| Formula | Symmetry | Theory | NN P–P separation [Å] | Nearest-neighbour Ni–P distance [Å] | Nearest-neighbour Rh–P distance [Å] |
|---|---|---|---|---|---|
| NiRhP6 (nickel rhodium phosphide) | C2/m | r²SCAN | 2.22 | 2.29 | 2.34 |